crystal	theory	result
Pt(111) at −2% strain, 180 °C	RPBE harmonic vibrations	atop M–CO stretch frequency 496 cm-1
Pt/Pd/Rh(111) surface strained by −1.2% and held at 150 °C	RPBE harmonic vibrations	atop M–CO stretch frequency 486 cm-1
Pd/Pt/Au(111), 200 °C	RPBE harmonic vibrations	atop M–CO stretch frequency 462 cm-1
Rh/Ir(111) under +2% strain at 200 °C	RPBE harmonic vibrations	atop M–CO stretch frequency 484 cm-1; vibrational frequency of the C–O stretch of CO on the atop site 2018 cm-1
Pt overlayer on Co/Ru(0001) held at 150 °C	RPBE harmonic vibrations	atop M–CO stretch frequency 410 cm-1
Ir(111) with a surface layer of Cu3Au (T = 400 °C, strain = +1.5%)	RPBE harmonic vibrations	atop M–CO stretch frequency 389 cm-1; vibrational frequency of the C–O stretch of CO on the atop site 2048 cm-1
Pt3Rh/Pd/Pt(111) at +2% strain, 50 °C	RPBE harmonic vibrations	atop M–CO stretch frequency 508 cm-1; vibrational frequency of the C–O stretch of CO on the atop site 2036 cm-1
Au3Pd/Pd/Re(0001), 150 °C	RPBE harmonic vibrations	atop M–CO stretch frequency 371 cm-1; vibrational frequency of the C–O stretch of CO on the atop site 2062 cm-1
Pd3Au/Pt/Au(111) system at a strain of −2% and a temperature of 250 °C	RPBE harmonic vibrations	atop M–CO stretch frequency 445 cm-1; vibrational frequency of the C–O stretch of CO on the atop site 2059 cm-1
Pt3In/Re/Ir(111) at +2% strain, 50 °C	RPBE harmonic vibrations	atop M–CO stretch frequency 430 cm-1; vibrational frequency of the C–O stretch of CO on the atop site 2040 cm-1
Ir(111) with a surface layer of Ir3Cu (T = 250 °C, strain = +1%)	RPBE harmonic vibrations	atop M–CO stretch frequency 520 cm-1; vibrational frequency of the C–O stretch of CO on the atop site 2033 cm-1